Calculated properties

Q: What does DFT (r2SCAN) give for La8Ir3PdAu4 (space group R-3m, rhombohedral)?
A: The states at the Fermi level is 0.55 per eV per atom.

Task: estimate the DFT (r2SCAN) result for Mn3RhS6 (space group R-3).
Answer: states at the Fermi level 0.41 per eV per atom

Q: What does DFT (r2SCAN) give for D022 TaPd3 (space group I4/mmm)?
A: The states at the Fermi level is 0.33 per eV per atom.

Q: What does DFT (r2SCAN) give for Y6Pd2In (space group Immm, orthorhombic)?
A: The states at the Fermi level is 0.66 per eV per atom.

Task: estimate the r²SCAN+U result for KTi8O16 (space group P-1, triclinic).
Answer: states at the Fermi level 0.12 per eV per atom

Q: What does DFT (r2SCAN) give for CaPd2P (space group Pnma, orthorhombic)?
A: The states at the Fermi level is 0.39 per eV per atom.

Q: What does DFT (r2SCAN) give for Sc4Co3Ga (space group P4/mmm, tetragonal)?
A: The states at the Fermi level is 0.52 per eV per atom.

Q: What does DFT (r2SCAN) give for LaPdZn (space group P-62m)?
A: The states at the Fermi level is 0.67 per eV per atom.